Simulation summary

1. Mn3PdP4 (P21/m), (30-1) surface: r²SCAN surface energy 1.17 J/m2
2. PrGaAl (P-6m2), (10-12) face: r²SCAN surface energy 1.33 J/m2